First-principles data

formula  symmetry  case  method  total spin population on the Au atoms [electrons]  total spin population on the Mg atoms [electrons]  total spin population on the O atoms [electrons]
MgO  #225  magnesium-site gold (Au_Mg), charge 0, spin 1/2, about D4h symmetry  HSE06 hybrid DFT  0.54  0.01  0.45